When Fe3Pt (Pm-3m) is measured, the ordered moment is 2.7 μB (ordered fcc, for Fe). With LDA, we obtain for L12-ordered Fe₃Pt a D(E) averaged from about 0.2 eV below to about 0.2 eV above EF of 1.305 states/eV per atom, a mean magnitude of the group velocity on the Fermi surface of 2.894 10⁵ m/s, a degree of spin polarisation around EF of -37.57 % and a maximum spin magnetic moment on a single atom of 2.571 μ_B.